4H-SiC [P63mc], interstitial W, in its lowest form at each charge; HSE06 (remark: not checked against measurements); ΔE$_{form}$ at ε$_{vol}$ = -1.5% (hydrostatic), q = +2, E$_{F}$ at VBM: 340 meV; ΔE$_{form}$ at ε$_{vol}$ = +1.5% (hydrostatic), q = +2, E$_{F}$ at VBM: -329 meV; formation energy at -2% (001) biaxial strain relative to the unstrained crystal, charge state +2, Fermi level at the valence band maximum: 953 meV; formation energy at +2% (001) biaxial strain relative to the unstrained crystal, charge state +2, Fermi level at the valence band maximum: -608 meV; change in defect formation energy at -1% strain under uniaxial stress along [100] for charge state +2, most favorable orientation, Fermi level at the VBM: 272 meV; change in defect formation energy at +1% strain under uniaxial stress along [100] for charge state +2, most favorable orientation, Fermi level at the VBM: -94 meV
ZnO, complex formed by Li at an interstitial site and Cu at the Zn position, energetically preferred configuration in each charge state; HSE06 (remark: not checked against measurements); ΔE^f (q = 0, hydrostatic, ΔV/V$_{0}$ = -1.5%): 114 meV; ΔE^f (q = 0, hydrostatic, ΔV/V$_{0}$ = +1.5%): -116 meV; ΔE$_{form}$ (-2% biaxial strain, (001) plane, q = 0): 74 meV; ΔE$_{form}$ (+2% biaxial strain, (001) plane, q = 0): -132 meV; strain-induced shift in formation energy for the lowest-energy defect orientation, uniaxial stress along [100], -1% strain, q = 0: 3 meV; strain-induced shift in formation energy for the lowest-energy defect orientation, uniaxial stress along [100], +1% strain, q = 0: -20 meV
L12 Al$_{3}$Sc [Pm-3m], Au at the Al position; PBEsol (remark: not checked against measurements); ΔE^f (hydrostatic, ΔV/V$_{0}$ = -1.5%): 5 meV; ΔE^f (hydrostatic, ΔV/V$_{0}$ = +1.5%): -3 meV; change in defect formation energy at -2% biaxial strain in the (001) plane, most favorable orientation: -15 meV; change in defect formation energy at +2% biaxial strain in the (001) plane, most favorable orientation: -47 meV; ΔE$_{form}$ (-1% strain, uniaxial stress ∥ [100], most stable orientation): -18 meV; ΔE$_{form}$ (+1% strain, uniaxial stress ∥ [100], most stable orientation): -11 meV
alpha-quartz SiO$_{2}$, complex formed by an O self-interstitial and H at an interstitial site, energetically preferred configuration in each charge state; HSE06 (remark: the supercell may bias an open shell's anisotropy; not checked against measurements); ΔE^f (q = 0, hydrostatic, ΔV/V$_{0}$ = -1.5%): 65 meV; ΔE^f (q = 0, hydrostatic, ΔV/V$_{0}$ = +1.5%): -63 meV; ΔE$_{form}$ (-2% biaxial strain, (001) plane, q = 0): 205 meV; ΔE$_{form}$ (+2% biaxial strain, (001) plane, q = 0): -190 meV; strain-induced shift in formation energy for the lowest-energy defect orientation, uniaxial stress along [100], -1% strain, q = 0: 40 meV; strain-induced shift in formation energy for the lowest-energy defect orientation, uniaxial stress along [100], +1% strain, q = 0: -52 meV